Q: What does PBE give for cubic Li₃Bi?
A: The formation energy is -0.55 eV/atom.
Experimentally, it has a formation enthalpy of -55.5 kcal/mol (298 K).

Q: What does r²SCAN+rVV10 give for ordered YSb₀.₅As₀.₅ (space group Fd3̄m)?
A: The formation energy is -1.60 eV/atom.

Task: estimate the r2SCAN result for V7O3 (space group C2/m).
Answer: formation energy -1.29 eV/atom

Q: What does r2SCAN give for Hf₅Bi₃N (space group P6₃/mcm)?
A: The formation energy is -0.44 eV/atom.

Task: estimate the r²SCAN+rVV10 result for RbPt₂Se₃ (space group R3̄m).
Answer: formation energy -0.73 eV/atom

Q: What does PBE give for Rb2PtP2 (space group Cmcm)?
A: The formation energy is -0.32 eV/atom.

Task: estimate the r2SCAN result for Rb₂PtH₄ (space group I4/mmm).
Answer: formation energy -0.48 eV/atom

Task: estimate the r²SCAN+rVV10 result for Cs2CuHg2O4 (space group P21/m).
Answer: formation energy -0.86 eV/atom

Task: estimate the r2SCAN result for Zn₄B₆O₁₃ (space group I4̄3m).
Answer: formation energy -2.31 eV/atom

Q: What does PBE give for Na₂PtSb₂ (space group Cmcm) (NSP calculation)?
A: The formation energy is -0.39 eV/atom.

Q: What does r2SCAN give for Cs₂TlScF₆ (space group Fm3̄m)?
A: The formation energy is -3.34 eV/atom.

Q: What does r²SCAN+U give for Rb₂TiO₃ (space group C2/m) (NSP calculation)?
A: The formation energy is -2.55 eV/atom.